DFT results

Formula & Symmetry & System & Theory & Remark & WF [eV] & measured \\
\hline
(112̄0) TaSiC₂ surface & P6₃mc & 6.4 Å thick film & PBE & - & 4.0 & - \\
(101̄0) AlCo surface & R3̄m & 5.4 Å thick film & PBE & - & 4.0 & - \\
(010) BiSrBa surface & Imm2 & 8.0 Å thick film & PBEsol & - & 2.8 & - \\
Ge4H & - & sheet & optB88-vdW & - & 4.5 & - \\
CeS & - & (110) film, about 10 Å thick & HSEsol & doubtful: this k-mesh is coarse for a metal & 2.6 & - \\
Cu & - & (110)-oriented film, ~9 Å thick & r2SCAN & - & 4.4 & - \\
(010) CoFe₂ surface & Fmmm & 9.9 Å thick film & r2SCAN & - & 4.9 & - \\
(010) Si₃GeC₂ surface & Cc & 15.2 Å thick film & PBE+D3 & - & 4.8 & - \\
(010) WCoP surface & Pnma & 3.8 Å thick film & PBE & - & 4.5 & - \\
(110) CuNiRu surface & I4mm & 5.5 Å thick film & PBE & - & 4.7 & - \\
(001) Sn₄Ni₃ surface & C2/m & 5.0 Å thick film & LDA & - & 4.4 & - \\
(110) TaZrC₂ surface & P4/mmm & 9.2 Å thick film & PBEsol & - & 3.6 & - \\
WCu₂S₄ & - & substitutional As impurity at the S site in a sheet, with 25% arsenic & PBEsol+U & doubtful & 5.7 & - \\
SnTiSe₄ & P2/m & two-dimensional crystal, 2 layers thick & PBE+D3(BJ) & - & 5.7 & - \\
(101̄0) β-Pt₂Si surface & - & 11.2 Å thick film & PBEsol & - & 5.2 & Pt2Si (I4/mmm): work function = 5.6 eV \\
(001) PdCoSi₂ surface & P2₁ & 9.3 Å thick film & PBEsol & - & 4.8 & - \\
Al₄Cu & - & (001)-oriented film, t_film ≈ 12 Å, surface ∥ parent {311}_cubic & r2SCAN+D3(BJ) & - & 4.3 & - \\
(112̄0) PtNi surface & R3̄m & 5.3 Å thick film & LDA & - & 5.4 & - \\
(001) NiPd₃ surface & C2/c & 8.8 Å thick film & PBEsol & - & 5.3 & - \\
B19 MoIr & Pmma & (100) surface, 6.7 Å film & PBE & - & 4.9 & - \\
(110) AlPdHf surface & F4̄3m & 10.9 Å thick film & AM05 & - & 3.6 & - \\
In₄Li₅ & - & (0001)-oriented film, parent-cubic {111} orientation, thickness of about 9 Å, with replacement of the outermost lithium by cadmium & LDA & doubtful & 4.3 & - \\
ZrHfSe₂Te₂ & P2/m & two-dimensional crystal, 1L nanosheet & PBE+D3(BJ) & - & 4.9 & - \\
(112̄0) WC-type WN surface & - & 8.5 Å thick film & PBEsol & - & 4.5 & WN (phase not stated): work function = 5 eV (capacitor top electrode material) \\
(001) MnKS₂ surface & C2/c & 12.2 Å thick film & RPBE+U & doubtful & 4.7 & - \\
(010) VTiSi₄ surface & Amm2 & 6.9 Å thick film & WC & - & 4.5 & - \\
TiRuGe & P4/nmm & (001) surface, 18.2 Å film & PBEsol & - & 3.9 & - \\
(112̄0) FeCo surface & R3̄m & 5.0 Å thick film & PBEsol & - & 4.3 & - \\
Cu₃Si & - & (100)-oriented film, approximately 7 Å thick, with Ag on the outermost Cu sites & PBEsol & - & 4.7 & - \\
TiOBr & Pmmn & sheet, 1 layer & rev-vdW-DF2 & - & 5.0 & - \\
NbTiO4 & I-4m2 & (100) surface, 3.9 Å film & r2SCAN & - & 3.8 & - \\
(100) PdPtGeSi surface & Pmn2₁ & 7.2 Å thick film & PBE & - & 4.6 & - \\